First-principles data

Within transition-state theory on r2SCAN+rVV10, the reaction O-H* + HfCl4 → O-HfCl3* + HCl at a full inhibitor layer of 1,2-ethanedithiol (bound by ethanedithiol + OH* → C2H5S2* + H2O; 3.3 per nm²), less one molecule per cell, on a-HfO2 slab with 6.7 surface OH per nm² (1.19 nm² supercell, gas pressure 10 Pa) (remark: not checked against measurements; an unconfirmed saddle; one patch of a glass that a learned potential made; with estimated vibrations) is found to have a log10 of the net rate per site in s⁻¹, ignoring competing reactions (150 °C) of 1.8, a log10 of the net rate per site in s⁻¹, ignoring competing reactions (250 °C) of 2.9 and a log10 of the net rate per site in s⁻¹, ignoring competing reactions (350 °C) of 2.4.
Within transition-state theory on rev-vdW-DF2//r2SCAN+rVV10, the reaction C2H5S* + H2O → C2H6S + OH* at a full inhibitor layer of diethyl sulfide (bound by Et2S → C2H5S* + C2H5*; 2.5 per nm²) on bare Ru(0001) (1.57 nm² cell, gas at 10 Pa) (remark: r2SCAN+rVV10 missed its lab check on layers' densities and losses; the loss may only thin the layer; the reference surface relaxed to a lower form) is found to have a log10 of the net rate per site in s⁻¹, ignoring competing reactions (150 °C) of -14.8, a log10 of the net rate per site in s⁻¹, ignoring competing reactions (250 °C) of -10.9, a log10 of the net rate per site in s⁻¹, ignoring competing reactions (350 °C) of -8.2 and a log10 of the net rate per site in s⁻¹, ignoring competing reactions (450 °C) of -6.3.
The reaction Mo(CO)2(NO)* + H2 → Mo(CO)(NO)(H2)* + CO on TiN(111), with a full layer of O in the places of the next N, and H on one O in three, carrying the product of O-H* + Mo(MeCp)(CO)2(NO) → O-Mo(CO)2(NO)* + MeCpH (0.93 nm² supercell, gas pressure 10 Pa) was studied in transition-state theory on r2SCAN+rVV10 (remark: not checked against measurements; a higher saddle may lie on the way), where its log10 of the net rate per site in s⁻¹, ignoring competing reactions (150 °C) equals -15.0, its log10 of the net rate per site in s⁻¹, ignoring competing reactions (250 °C) equals -11.6, its log10 of the net rate per site in s⁻¹, ignoring competing reactions (350 °C) equals -9.3 and its log10 of the net rate per site in s⁻¹, ignoring competing reactions (450 °C) equals -7.6.
The reaction MoF6 → MoF5* + F* at a full inhibitor layer of aniline (bound by aniline → C6H6N* + ½ H2; 2.7 per nm²), less one molecule per cell, on clean (110) facet of W (1.48 nm² supercell, gas pressure 10 Pa) was studied in transition-state theory on rev-vdW-DF2//r2SCAN+rVV10 (remark: not checked against measurements; an unconfirmed saddle; the product can fall back, so it assumes a further step that takes 1 s; with estimated vibrations), where its log10 of the net rate per site in s⁻¹, ignoring competing reactions (250 °C) equals 1.3, its log10 of the net rate per site in s⁻¹, ignoring competing reactions (400 °C) equals 1.0 and its log10 of the net rate per site in s⁻¹, ignoring competing reactions (550 °C) equals 0.8.
The reaction Si(NCO)4 → SiC4N4O4(CH3)* (in which the surface's Si-C bond parts, with what it took from the surface in brackets) on SiOCH, modeled as methylated amorphous SiO2 with 2.8 Si-CH3 and 1.4 OH per nm² (1.45 nm² supercell, gas pressure 10 Pa) was studied in transition-state theory on HSE06-D3(BJ)//r2SCAN+rVV10 (remark: r2SCAN+rVV10 missed its lab check on sticking probabilities; one patch of a glass that a learned potential made; the slab may have a lower form; with estimated vibrations), where its log10 of the net rate per site in s⁻¹, ignoring competing reactions (150 °C) equals -25.4, its log10 of the net rate per site in s⁻¹, ignoring competing reactions (250 °C) equals -21.1, its log10 of the net rate per site in s⁻¹, ignoring competing reactions (350 °C) equals -18.2 and its log10 of the net rate per site in s⁻¹, ignoring competing reactions (450 °C) equals -16.0.
The reaction Ru(dmpd)2 → Ru(dmpd)* + dmpd* (Ru(dmpd)2 = bis(2,4-dimethylpentadienyl)ruthenium) at a full inhibitor layer of butanethiol (bound by BuSH → C4H9S* + ½ H2; 6.1 per nm²), less one molecule per cell, on clean (111) facet of Cu (1.48 nm² supercell, gas pressure 10 Pa) was studied in transition-state theory on rev-vdW-DF2//r2SCAN+rVV10 (remark: not checked against measurements; a surface atom is drawn up, over an unknown barrier; from a constrained structure, not a true saddle; its electronic state is in doubt; the final products' energy is unknown; with estimated vibrations), where its log10 of the net rate per site in s⁻¹, ignoring competing reactions (150 °C) equals -54.1, its log10 of the net rate per site in s⁻¹, ignoring competing reactions (250 °C) equals -43.9 and its log10 of the net rate per site in s⁻¹, ignoring competing reactions (350 °C) equals -37.0.
Within transition-state theory on r2SCAN+rVV10, the reaction Ru(C6H6)(chd·H)* + H2 → Ru(chd·H)(H2)* + C6H6 (with the co-reactant's H-H bond parted) on amorphous Al2O3 at 7.2 OH·nm⁻² bearing the O-Ru(C6H6)(chd·H)* species left when Ru(C6H6)(chd) reacts with O-H* and the H goes onto the chd ring (1.11 nm² supercell, gas pressure 10 Pa) (remark: not checked against measurements; a higher saddle may lie on the way; a lower path may exist; one patch of a glass that a learned potential made; the slab has a lower form; with estimated vibrations) is found to have a log10 of the net rate per site in s⁻¹, ignoring competing reactions (150 °C) of -6.9, a log10 of the net rate per site in s⁻¹, ignoring competing reactions (250 °C) of -4.9, a log10 of the net rate per site in s⁻¹, ignoring competing reactions (350 °C) of -3.5 and a log10 of the net rate per site in s⁻¹, ignoring competing reactions (450 °C) of -2.4.